DFT results

Q: What does MS0 give for boron on the carbon site in Rb2CN2 (C2/m) (1 in every 7 substituted)?
A: The net spin moment of the cell is 1 μB and the largest spin moment on one atom is 0.359 μB.

Task: estimate the rVV10 result for aluminum on the selenium site (site 2 of 2) in SeO2 (Pmc21) (1 in every 8 substituted).
Answer: net spin moment of the cell 1 μB and largest spin moment on one atom 0.635 μB

Q: What does DFT-r2SCAN give for Bi substituting for W in WPbO4 (P213) (1 in 4)?
A: The net spin moment of the cell is 0.999 μB and the largest spin moment on one atom is 0.250 μB.

Task: estimate the optB88-vdW result for a neutral missing magnesium atom in Mg2ZrO4 (C2/m) (42 atoms per supercell).
Answer: net spin moment of the cell 2 μB and largest spin moment on one atom 0.468 μB

Task: estimate the DFT-r2SCAN result for Ag substituting for W (5-fold site) in La2W2O9 (P-1) (1 in 4).
Answer: net spin moment of the cell 1 μB and largest spin moment on one atom 0.673 μB

Task: estimate the DFT-HSE06 result for B substituting for Be in BeZn3Te4 (P3m1) (1 in 4) (remark: doubtful).
Answer: net spin moment of the cell 0.500 μB and largest spin moment on one atom 0.120 μB

Task: estimate the DFT-r2SCAN result for Se substituting for Br in Cs2PtCl2Br2 (Pmm2) (1 in 8).
Answer: net spin moment of the cell 1 μB and largest spin moment on one atom 0.377 μB

Task: estimate the DFT-r2SCAN result for a neutral missing phosphorus atom (site 2 of 3) in Ga4P3Sb (R3m) (32 atoms per supercell) (remark: doubtful).
Answer: net spin moment of the cell 0.328 μB and largest spin moment on one atom 0.035 μB